Simulation summary

- beta-Si3N4, C_Si defect, net magnetization 0 μB (q = 0), 1 μB (q = -1): DD-r2SCAN (remark: one charge is never the lowest (negative U); the carrier changes its orbital on the way; from an extrapolated curve; such barriers missed their lab check, and real ones can be far lower) height of the crossing point above the initial-state minimum in the configuration coordinate diagram, electron capture at q = 0 0.01 eV
- α-Al2O3 in R-3c, interstitial N, net spin 1 μB at charge 0 and 0 μB at charge -1, in a metastable form at charge -1: hybrid DFT (HSE06) (remark: such barriers missed their lab check, and real ones can be far lower) height of the crossing point above the initial-state minimum in the configuration coordinate diagram, electron capture at q = 0 1.11 eV, Marcus activation energy for electron capture by the defect in charge state 0 1.01 eV, classical hole capture barrier at charge -1 from the configuration coordinate diagram 0.96 eV, Marcus hole-capture barrier, q = -1 0.83 eV
- wurtzite AlN, Tc_Al defect, total magnetization (μB): 0 for q = 0, 1 for q = -1, metastable minimum for q = -1: DD-r2SCAN (remark: a lower electronic state was found; from an extrapolated curve; such barriers missed their lab check, and real ones can be far lower) height of the crossing point above the initial-state minimum in the configuration coordinate diagram, electron capture at q = 0 0.43 eV
- Si-I, O_i-N_i pair, net magnetization 0 μB (q = +1), 1 μB (q = 0): DD-r2SCAN (remark: one charge is never the lowest (negative U); one vibration describes it poorly; the carrier changes its orbital on the way; from an extrapolated curve; such barriers missed their lab check, and real ones can be far lower) height of the crossing point above the initial-state minimum in the configuration coordinate diagram, electron capture at q = +1 0.12 eV, Marcus activation energy for electron capture by the defect in charge state +1 0.07 eV, Marcus hole-capture barrier, q = 0 0.08 eV
- hexagonal GaN, Va_Ga-Fe_Ga pair, total magnetization (μB): 6 for q = -2, 5 for q = -3, metastable minimum for q = -3: DD-r2SCAN (remark: the spin is unsure; from an extrapolated curve; such barriers missed their lab check, and real ones can be far lower) classical hole capture barrier at charge -3 from the configuration coordinate diagram 1.94 eV
- wurtzite ZnO in P63mc, Mg on Zn's site next to a vacancy of O, net spin 1 μB at charge +1 and 0 μB at charge 0: HISS (remark: one charge is never the lowest (negative U); the pair isn't bound at some charges; from an extrapolated curve; such barriers missed their lab check, and real ones can be far lower) height of the crossing point above the initial-state minimum in the configuration coordinate diagram, electron capture at q = +1 0.00 eV
- low quartz (SiO2), H_i-S_O pair, total magnetization (μB): 1 for q = +2, 0 for q = +1, metastable minimum for q = +1: hybrid DFT (HSE06) (remark: the same atoms are lower as another defect; the pair isn't bound at some charges; such barriers missed their lab check, and real ones can be far lower) classical hole capture barrier at charge +1 from the configuration coordinate diagram 0.17 eV, Marcus hole-capture barrier, q = +1 0.17 eV
- β-Ga2O3 in C2/m, Va_O-C_O pair, first O site 4-coordinate by Ga, mean 2.01 Å, second O site 3-coordinate by Ga, mean 1.87 Å, spin-only moments 0 μB (charge +2) and 1 μB (charge +1), charge +1 in a higher-lying local minimum: HISS (remark: one charge is never the lowest (negative U); one vibration describes it poorly; the host also self-traps holes; such barriers missed their lab check, and real ones can be far lower) classical hole capture barrier at charge +1 from the configuration coordinate diagram 0.95 eV
- zinc blende GaP in F-43m, P_i defect, total magnetization (μB): 0 for q = +1, 1 for q = 0, metastable minimum for q = 0: HISS (remark: the carrier changes its orbital on the way; from an extrapolated curve; such barriers missed their lab check, and real ones can be far lower) classical hole capture barrier at charge 0 from the configuration coordinate diagram 1.64 eV
- ordered Hf0.5Zr0.5O2 in Pc, H_i-Mg_Hf pair, total magnetization (μB): 1 for q = +2, 0 for q = +1, metastable minimum for q = +1: DD-r2SCAN (remark: the host also self-traps holes; from an extrapolated curve; such barriers missed their lab check, and real ones can be far lower) classical hole capture barrier at charge +1 from the configuration coordinate diagram 0.02 eV, Marcus hole-capture barrier, q = +1 0.03 eV
- 3C-SiC in F-43m, Ru_Si defect, net magnetization 1 μB (q = +1), 0 μB (q = 0): HISS (remark: such barriers missed their lab check, and real ones can be far lower) height of the crossing point above the initial-state minimum in the configuration coordinate diagram, electron capture at q = +1 2.26 eV, Marcus activation energy for electron capture by the defect in charge state +1 2.33 eV, Marcus hole-capture barrier, q = 0 0.54 eV
- hexagonal La2O3 in P-3m1, Cr on La's site, net spin 1 μB at charge +4 and 0 μB at charge +3: HISS (remark: an unsure charge correction; the host also self-traps holes; such barriers missed their lab check, and real ones can be far lower) classical hole capture barrier at charge +3 from the configuration coordinate diagram 0.02 eV, Marcus hole-capture barrier, q = +3 0.02 eV
- monoclinic ZnGaInO4 in P2/m, F_i-W_In pair, cation-ordered structure, In site coordinated by 6 O, average distance 2.19 Å, total magnetic moment 0 μB for q = +2 and 1 μB for q = +1, metastable configuration for q = +1: HISS (remark: from an extrapolated curve; such barriers missed their lab check, and real ones can be far lower) height of the crossing point above the initial-state minimum in the configuration coordinate diagram, electron capture at q = +2 0.00 eV
- sphalerite ZnSe, Va_Zn defect, net magnetization 1 μB (q = +1), 0 μB (q = 0): HISS (remark: the same atoms are lower as another defect; from an extrapolated curve; such barriers missed their lab check, and real ones can be far lower) classical hole capture barrier at charge 0 from the configuration coordinate diagram 0.01 eV, Marcus hole-capture barrier, q = 0 0.02 eV
- o-HfO2 in Pca21, Al_Hf defect, net magnetization 1 μB (q = 0), 0 μB (q = -1): DD-r2SCAN (remark: the same atoms are lower as another defect; the carrier changes its orbital on the way; from an extrapolated curve; such barriers missed their lab check, and real ones can be far lower) classical hole capture barrier at charge -1 from the configuration coordinate diagram 0.00 eV
- cubic Y2O3, Co_Y defect, Y site in a shell of 6 O, mean radius 2.28 Å, charge states 0 and -1 with net moments of 4 μB and 3 μB respectively: hybrid DFT (HSE06) (remark: the carrier changes its orbital on the way; a real capture probably passes through an excited state; the host also self-traps holes; from an extrapolated curve; such barriers missed their lab check, and real ones can be far lower) classical hole capture barrier at charge -1 from the configuration coordinate diagram 0.19 eV
- monoclinic ZrO2, Au_Zr defect, net magnetization 1 μB (q = 0), 0 μB (q = -1): HISS (remark: one charge is never the lowest (negative U); such barriers missed their lab check, and real ones can be far lower) height of the crossing point above the initial-state minimum in the configuration coordinate diagram, electron capture at q = 0 1.48 eV, Marcus activation energy for electron capture by the defect in charge state 0 1.42 eV
- cubic In2O3, Ir_In defect, In site in a shell of 6 O, mean radius 2.18 Å, charge states +1 and 0 with net moments of 1 μB and 0 μB respectively: hybrid DFT (HSE06) (remark: the carrier changes its orbital on the way; the host also self-traps holes; from an extrapolated curve; such barriers missed their lab check, and real ones can be far lower) classical hole capture barrier at charge 0 from the configuration coordinate diagram 0.69 eV
- tetragonal ZrSiO4 in I41/amd, Al_Si defect, net magnetization 1 μB (q = 0), 0 μB (q = -1): hybrid DFT (HSE06) (remark: the same atoms are lower as another defect; the carrier changes its orbital on the way; from an extrapolated curve; such barriers missed their lab check, and real ones can be far lower) classical hole capture barrier at charge -1 from the configuration coordinate diagram 0.05 eV, Marcus hole-capture barrier, q = -1 0.07 eV
- hafnon (HfSiO4), N_O defect, total magnetization (μB): 1 for q = +2, 0 for q = +1, metastable minimum for q = +2: DFT (r2SCAN) (remark: one charge is never the lowest (negative U); the same atoms are lower as another defect; the spin is unsure; from an extrapolated curve; such barriers missed their lab check, and real ones can be far lower) classical hole capture barrier at charge +1 from the configuration coordinate diagram 0.21 eV, Marcus hole-capture barrier, q = +1 0.22 eV
- anatase TiO2 in I41/amd, Sc_Ti defect, net magnetization 1 μB (q = 0), 0 μB (q = -1): DD-r2SCAN (remark: the same atoms are lower as another defect; such barriers missed their lab check, and real ones can be far lower) height of the crossing point above the initial-state minimum in the configuration coordinate diagram, electron capture at q = 0 0.42 eV
- rutile SnO2, Fe_Sn defect, net magnetization 3 μB (q = +1), 4 μB (q = 0): hybrid DFT (HSE06) (remark: a lower electronic state was found; from an extrapolated curve; such barriers missed their lab check, and real ones can be far lower) height of the crossing point above the initial-state minimum in the configuration coordinate diagram, electron capture at q = +1 0.45 eV
- cubic InP in F-43m, Mn_In defect, net magnetization 4 μB (q = 0), 5 μB (q = -1): DD-r2SCAN (remark: depends on the cell's size; from an extrapolated curve; such barriers missed their lab check, and real ones can be far lower) height of the crossing point above the initial-state minimum in the configuration coordinate diagram, electron capture at q = 0 2.18 eV, classical hole capture barrier at charge -1 from the configuration coordinate diagram 0.18 eV
- zinc blende GaSb in F-43m, Va_Sb defect, net magnetization 1 μB (q = 0), 0 μB (q = -1): hybrid DFT (HSE06) (remark: one charge is never the lowest (negative U); the same atoms are lower as another defect; one vibration describes it poorly; such barriers missed their lab check, and real ones can be far lower) height of the crossing point above the initial-state minimum in the configuration coordinate diagram, electron capture at q = 0 0.00 eV